A neutral As vacancy (V(As)) (site 1 of 4) in InAl5As6 (R3, no. 146) (24-atom simulation cell, with respect to the elemental phases) was studied in DFT-HSE06 (remark: doubtful: it includes the strain energy of another functional's geometry), where its defect formation energy equals 4.91 eV.
A neutral Ni interstitial (Ni(i)) in PdNiIn2Bi (P3m1, no. 156) (30-atom simulation cell, with respect to the elemental phases) was studied in SCAN+rVV10 (remark: doubtful: it includes the strain energy of another functional's geometry), where its defect formation energy equals 0.74 eV.
A neutral Au vacancy (V(Au)) in La2Rh2Au (Cmmm, no. 65) (25-atom simulation cell, with respect to the elemental phases) was studied in AM05 (remark: doubtful: it includes the strain energy of another functional's geometry), where its defect formation energy equals 1.76 eV.
A neutral Ru vacancy (V(Ru)) in ScNbRuRh (F-43m, no. 216) (32-atom simulation cell, with respect to the elemental phases) was studied in PET-MAD-S 1.6 (machine-learned potential), where its defect formation energy equals 2.02 eV.